First-principles data

Sr2NbO4 [I4/mmm] | r²SCAN+rVV10 | calculated band gap 0.00 eV
BaSrHgSn [P4/nmm] | r²SCANh | calculated least direct gap 0.76 eV | density 6.44 g/cm³ | energy above competing phases -6 meV/atom
Cu4Ge3O8 [R-3m], temperature: 600, bands: hse06, doping: 21 | r²SCAN's bands fitted to HSE06's (with spin-orbit coupling) | band gap of the bands used, in HSE06 with spin-orbit coupling, negative for an overlap 2.02 eV
CoFe2Te3 [Pmmn] | r²SCAN | net magnetic moment 0.00 μB per atom
CuBe2BS4 [I-42m], temperature: 300 | HSE | lattice thermal conductivity along c at 300 K by the Boltzmann equation in HSE06 22.23 W/(m K)
Y2CF2 [P-3m1], temperature: 300, grain: 20 | r²SCAN | lattice thermal conductivity along c at 300 K by the Boltzmann equation in r2SCAN 5.44 W/(m K)
D019 Ti3In [P63/mmc] | r²SCAN | density 5.97 g/cm³ | energy above competing phases 20 meV/atom | cohesive energy 4.29 eV/atom | states at Fermi level 0.68 per eV per atom
KTlRe2O8 [Pmn21] | r²SCAN | density 5.92 g/cm³ | energy above competing phases 17 meV/atom | cohesive energy 5.24 eV/atom
Bi2InO6 [P42/mnm] | r²SCAN | formation energy -1.21 eV per atom
LaPaO4 [P4/mmm] | HSE | net magnetic moment 0.00 μB per atom
delafossite copper(I) aluminate [R-3m], temperature: 300 | r²SCAN | lattice thermal conductivity along c at 300 K by the Boltzmann equation in r2SCAN 75.89 W/(m K) [expt.: thermal conductivity = 3.5 W/(m K) (delafossite, 298 K, bulk material)]
LiSi2As3 [Cmc21] | LDA | shear modulus 28 GPa | Young's modulus 73 GPa
FeVO4 [C2/m] | r²SCAN+U | shear modulus 48 GPa | Young's modulus 128 GPa
Zr2TiO3 [P-6] | r²SCAN | shear modulus 126 GPa | Young's modulus 314 GPa
InHf4S7 [R-3m] | r²SCAN | net magnetic moment 0.00 μB per atom
NdDyBiO4Cl [P4mm] | HSE | formation energy -2.72 eV per atom
InTaCl3 [R-3] | HSE | calculated band gap 1.03 eV
Cs2InGaTe4 [I-42m] | HSE | calculated band gap 1.80 eV
Cu2BeSiSe4 [I-4] | DD-RSH-CAM with spin-orbit coupling | calculated band gap 2.80 eV
calcite-type gallium orthoborate | DD-RSH-CAM with spin-orbit coupling | calculated band gap 7.99 eV
TmAgTe2 [P-3m1] | full matrix elements in PBEsol, on HSE06's bands | hole mobility from full matrix elements 150 cm²/(V s)
BaLa2Mn3Sn3 [P4/nmm] | r²SCAN (remark: the magnetic order is undecided) | net magnetic moment 0.00 μB per atom
Li2GeSe3 [Amm2] | r²SCAN | shear modulus 19 GPa | Young's modulus 48 GPa
NaYSnTe3 [Imm2], temperature: 600, bands: hse06, carriers: holes, doping: 19 | perturbation theory (r²SCAN) | electronic permittivity, as AMSET was given it 11.4